Computed values

[DD-RSH-CAM] Cd3STe2 (space group Imm2, #44), -3% (001) biaxial strain: theoretical bandgap = 1.55 eV